DFT results

Calculations on a surface Al atom (bonded to 5 O, and to N of the adsorbate; 1.8 Å below the adsorbate-free surface's top heavy atom) beside intact adsorbed SiH3(NEt2) on OH-terminated amorphous Al2O3 (7.2 OH nm⁻²) (0.90 nm⁻² coverage) with r2SCAN+rVV10 (remark: one small patch, and a learned potential made the glass; the surface is metastable, as it has a lower form) yield a smallest bond length d(Al–O) of 1.83 angstrom, an Al-O bond length (max) of 2.26 angstrom and an Al–N bond length to the adsorbate of 2.12 angstrom.